| Crystal | Space group | Method | Formation enthalpy [eV per atom] |
|---|---|---|---|
| Rb2Tm2PuS6 | C2/m, #12 | r2SCAN+rVV10 | -2.1 |